Compound, System, Method, Remark, Result
gaseous AlMe, name: methylaluminium, G0W0@ωB97X-D3(BJ)//ωB97X-D3(BJ), not checked against measurements, "binding energy of occupied level 2 counted down from the HOMO, degenerate levels counted once 12.3 eV; binding energy of occupied level 3 counted down from the HOMO, degenerate levels counted once 13.8 eV; binding energy of occupied level 4 counted down from the HOMO, degenerate levels counted once 21.8 eV"
gaseous AlH3, name: aluminium trihydride, G0W0@ωB97X-D3(BJ)//ωB97X-D3(BJ), not checked against measurements, "binding energy of occupied level 2 counted down from the HOMO, degenerate levels counted once 15.0 eV"
gaseous ZnCl2(NH3), name: amminedichlorozinc, G0W0@ωB97X-D3(BJ)//ωB97X-D3(BJ), not checked against measurements, "binding energy of occupied level 2 counted down from the HOMO, degenerate levels counted once 10.9 eV; binding energy of occupied level 3 counted down from the HOMO, degenerate levels counted once 11.3 eV; binding energy of occupied level 4 counted down from the HOMO, degenerate levels counted once 11.9 eV; binding energy of occupied level 5 counted down from the HOMO, degenerate levels counted once 12.2 eV; binding energy of occupied level 6 counted down from the HOMO, degenerate levels counted once 14.7 eV; binding energy of occupied level 7 counted down from the HOMO, degenerate levels counted once 17.5 eV"
gaseous Al(allyl), name: (allyl)aluminium, G0W0@ωB97X-D3(BJ)//ωB97X-D3(BJ), not checked against measurements, "binding energy of occupied level 2 counted down from the HOMO, degenerate levels counted once 8.5 eV; binding energy of occupied level 3 counted down from the HOMO, degenerate levels counted once 12.9 eV; binding energy of occupied level 4 counted down from the HOMO, degenerate levels counted once 13.4 eV; binding energy of occupied level 5 counted down from the HOMO, degenerate levels counted once 13.6 eV; binding energy of occupied level 6 counted down from the HOMO, degenerate levels counted once 14.9 eV; binding energy of occupied level 7 counted down from the HOMO, degenerate levels counted once 16.5 eV"
gaseous AlMe3(SMe2), name: (dimethyl sulfide)trimethylaluminium, G0W0@ωB97X-D3(BJ)//ωB97X-D3(BJ), not checked against measurements, "binding energy of occupied level 2 counted down from the HOMO, degenerate levels counted once 10.0 eV; binding energy of occupied level 3 counted down from the HOMO, degenerate levels counted once 11.9 eV; binding energy of occupied level 4 counted down from the HOMO, degenerate levels counted once 12.9 eV; binding energy of occupied level 5 counted down from the HOMO, degenerate levels counted once 13.3 eV; binding energy of occupied level 6 counted down from the HOMO, degenerate levels counted once 13.8 eV; binding energy of occupied level 7 counted down from the HOMO, degenerate levels counted once 15.2 eV"
gaseous ZnFCl, name: chlorofluorozinc, G0W0@ωB97X-D3(BJ)//ωB97X-D3(BJ), not checked against measurements, "binding energy of occupied level 2 counted down from the HOMO, degenerate levels counted once 13.7 eV; binding energy of occupied level 3 counted down from the HOMO, degenerate levels counted once 14.1 eV; binding energy of occupied level 4 counted down from the HOMO, degenerate levels counted once 14.8 eV; binding energy of occupied level 5 counted down from the HOMO, degenerate levels counted once 19.1 eV; binding energy of occupied level 6 counted down from the HOMO, degenerate levels counted once 19.2 eV; binding energy of occupied level 7 counted down from the HOMO, degenerate levels counted once 25.3 eV"
gaseous TeMe(SiH3), name: methyl(silyl)tellurium, G0W0@ωB97X-D3(BJ)//ωB97X-D3(BJ), not checked against measurements, "binding energy of occupied level 2 counted down from the HOMO, degenerate levels counted once 10.2 eV; binding energy of occupied level 3 counted down from the HOMO, degenerate levels counted once 11.3 eV; binding energy of occupied level 4 counted down from the HOMO, degenerate levels counted once 12.8 eV; binding energy of occupied level 5 counted down from the HOMO, degenerate levels counted once 14.8 eV; binding energy of occupied level 6 counted down from the HOMO, degenerate levels counted once 17.2 eV; binding energy of occupied level 7 counted down from the HOMO, degenerate levels counted once 19.3 eV"
gaseous Sn(OH)(OiPr), name: hydroxo(isopropoxo)tin, G0W0@ωB97X-D3(BJ)//ωB97X-D3(BJ), not checked against measurements, "binding energy of occupied level 2 counted down from the HOMO, degenerate levels counted once 10.0 eV; binding energy of occupied level 3 counted down from the HOMO, degenerate levels counted once 11.1 eV; binding energy of occupied level 4 counted down from the HOMO, degenerate levels counted once 11.4 eV; binding energy of occupied level 5 counted down from the HOMO, degenerate levels counted once 12.2 eV; binding energy of occupied level 6 counted down from the HOMO, degenerate levels counted once 12.8 eV; binding energy of occupied level 7 counted down from the HOMO, degenerate levels counted once 13.1 eV"
gaseous AlCp, name: (cyclopentadienyl)aluminium, G0W0@ωB97X-D3(BJ)//ωB97X-D3(BJ), not checked against measurements, "binding energy of occupied level 2 counted down from the HOMO, degenerate levels counted once 9.4 eV; binding energy of occupied level 3 counted down from the HOMO, degenerate levels counted once 13.4 eV; binding energy of occupied level 4 counted down from the HOMO, degenerate levels counted once 14.1 eV; binding energy of occupied level 5 counted down from the HOMO, degenerate levels counted once 14.5 eV; binding energy of occupied level 6 counted down from the HOMO, degenerate levels counted once 17.9 eV; binding energy of occupied level 7 counted down from the HOMO, degenerate levels counted once 18.3 eV"
gaseous AlMe2Ph, name: dimethyl(phenyl)aluminium, G0W0@ωB97X-D3(BJ)//ωB97X-D3(BJ), not checked against measurements, "binding energy of occupied level 2 counted down from the HOMO, degenerate levels counted once 9.8 eV; binding energy of occupied level 3 counted down from the HOMO, degenerate levels counted once 10.2 eV; binding energy of occupied level 4 counted down from the HOMO, degenerate levels counted once 12.0 eV; binding energy of occupied level 5 counted down from the HOMO, degenerate levels counted once 12.4 eV; binding energy of occupied level 6 counted down from the HOMO, degenerate levels counted once 12.5 eV; binding energy of occupied level 7 counted down from the HOMO, degenerate levels counted once 13.7 eV"
gaseous Al(CF3), name: (trifluoromethyl)aluminium, G0W0@ωB97X-D3(BJ)//ωB97X-D3(BJ), not checked against measurements, "binding energy of occupied level 2 counted down from the HOMO, degenerate levels counted once 12.9 eV; binding energy of occupied level 3 counted down from the HOMO, degenerate levels counted once 14.7 eV; binding energy of occupied level 4 counted down from the HOMO, degenerate levels counted once 15.2 eV; binding energy of occupied level 5 counted down from the HOMO, degenerate levels counted once 16.2 eV; binding energy of occupied level 6 counted down from the HOMO, degenerate levels counted once 18.7 eV; binding energy of occupied level 7 counted down from the HOMO, degenerate levels counted once 19.3 eV"
gaseous Ga(NH2), name: amidogallium, G0W0@ωB97X-D3(BJ)//ωB97X-D3(BJ), not checked against measurements, "binding energy of occupied level 2 counted down from the HOMO, degenerate levels counted once 9.4 eV; binding energy of occupied level 3 counted down from the HOMO, degenerate levels counted once 14.5 eV; binding energy of occupied level 4 counted down from the HOMO, degenerate levels counted once 15.9 eV; binding energy of occupied level 5 counted down from the HOMO, degenerate levels counted once 25.1 eV; binding energy of occupied level 6 counted down from the HOMO, degenerate levels counted once 25.8 eV; binding energy of occupied level 7 counted down from the HOMO, degenerate levels counted once 26.2 eV"